Computed values

Task: estimate the r2SCAN+rVV10 result for an isolated slab with 6 metal-atom layers built from bulk P21/c ZrO2 in the (-111) orientation (1 Zr of the outermost cation layer replaced by Zn, with 1 O vacancy, per 44 Å² cell, no adsorbates) (remark: this method missed its lab check).
Answer: energy of segregation from the centre of the film (negative if favourable) -1.847 eV per Zn